Calculated properties

crystal & space group & system & theory & remark & result & measured \\
\hline
Ge$_{2}$N$_{2}$O & Cmc2$_{1}$, orthorhombic & - & PBE & - & shear modulus (Hill average) 59.38 GPa; Young's modulus (Hill average) 142.8 GPa; Poisson's ratio (Hill average) 0.203; longitudinal speed of sound in a polycrystal 6.015 km/s; transverse speed of sound in a polycrystal 3.674 km/s; elastic Debye temperature 497.8 K & - \\
galena (PbS) & Fm$\bar{3}$m, cubic & neutral missing Pb atom, 32 atoms per supercell & r2SCAN+rVV10 & - & calculated widest gap near the Fermi level 0.490 eV; calculated gap between filled and empty levels 0.000 eV & undoped PbS (Fm-3m): band gap = 0.41 eV (bulk) \\
B$_{2}$NP & Cm, monoclinic & - & PBE+D3 & - & calculated widest gap near the Fermi level 0.810 eV; calculated gap between filled and empty levels 0.810 eV & - \\
SiSn & I$\bar{4}$m2, tetragonal & - & PET-OMAD-S (machine-learned potential) & - & volume 21.1 Å³/atom & - \\
AlAs$_{2}$Ga & - & (11-20) film, t$_{film}$ ≈ 10 Å, surface ∥ parent {110}_cubic, outermost As → P & PBE & - & mean distance to the nearest neighbour 2.420 Å; height between the outermost atoms 8.264 Å; distance from a replaced site to the nearest atom of the rest of the film 2.373 Å & - \\
stishovite (O$_{2}$Si) & P4$_{2}$/mnm, tetragonal & (101) facet, slab thickness = 4.5 Å & non-SCC DFTB (tight binding) & - & surface energy 0.60 J/m2 & O2Si (phase not stated): mean surface energy = 0.3 J/m² \\
In2PAs & P3m1 & (11-20) surface, 8.4 Å film & PBE & - & electron affinity 3.91 eV & - \\
B$_{2}$Ga$_{4}$P$_{3}$Sb$_{3}$ & P1, triclinic & - & LDA & - & energy of mixing from Ga2BP3 and Ga2BSb3 in the Cc structure 80.17 meV/atom & - \\
MoP & P$\bar{6}$m2, hexagonal & - & LDA & doubtful: it includes the strain energy of another functional's geometry & formation energy -0.77 eV/atom & - \\
TiNb3Al2C2 & P3m1 & neutral Nb interstitial, 32-atom cell & PBE & - & largest shift of a host atom 1.745 Å & - \\
Ta2NbVTeSe7 & - & sheet & SevenNet-0 (machine-learned potential) & - & energy of mixing from Ta2Nb2TeSe7 and Ta2V2TeSe7 as such sheets -5.717 meV/atom & - \\
CdZnCl4 & P2/m & sheet, 3 layers & PET-OMat-S+D3(BJ) (machine-learned potential) & - & cleavage energy 0.21 J/m2 & - \\
Ge3C & P3m1 & neutral H interstitial, 36-atom cell, C-rich & PBE & - & formation energy -0.13 eV & - \\
AlNiRuTa & P4mm, tetragonal & - & PET-OMat-S (machine-learned potential) & - & formation energy -0.46 eV/atom & - \\
B2 MnV & - & Mo-on-Mn substitution, 25% Mo doping & PBE & - & density of states within about 0.4 eV of the Fermi level 0.568 states/eV per atom; spin polarisation near the Fermi level -14.31 %; net spin moment of the cell 0.590 μB & - \\
CdSeSnTe & R3m, rhombohedral & (11$\bar{2}$0) facet, slab thickness = 8.5 Å & PET-MAD-S 1.6 (machine-learned potential) & - & surface energy 0.20 J/m2 & - \\
TaS2 & R-3m & sheet, 4 layers & PBE+D3(BJ) & - & mean distance to the nearest neighbour 2.466 Å; height between the outermost atoms 20.92 Å; mean spacing of the layers 5.944 Å & - \\
B$_{6}$Ca & Pm$\bar{3}$m, cubic & Sr-on-Ca substitution, 1/8 substitution & MACE-MPA-0 (machine-learned potential) & - & substitution energy -0.31 eV & - \\
anatase (O$_{2}$Ti) & - & (110) facet, slab thickness = 6.7 Å & PBEsol & - & mean distance to the nearest neighbour 1.839 Å; distance between the film's outermost nuclei 5.564 Å; shortest distance between two atoms 1.779 Å & - \\
Lu4S5O & C2 & (100) surface, 19.6 Å film & r²SCAN & - & surface energy 0.71 J/m2 & - \\
MoVS3Se & P3m1 & Bi substituting for V, 1 in 4 & PBE+D3(BJ) & - & lattice constant a 3.270 Å; lattice constant c 11.92 Å; mean distance from the doped site to its 6 nearest neighbours 2.632 Å; change in volume per atom 5.755 % & - \\
B2 AlRu & Pm$\bar{3}$m, cubic & (110) facet, slab thickness = 8.5 Å & MACE-MPA-0 (machine-learned potential) & - & surface energy 2.28 J/m2 & - \\
Al6PSb5 & Pm & - & PET-OMat-S (machine-learned potential) & - & volume 28.5 Å³/atom & - \\
AlAsGaInSb$_{2}$ & C222, orthorhombic & - & MACE-MPA-0 (machine-learned potential) & - & elastic Debye temperature 186.5 K & - \\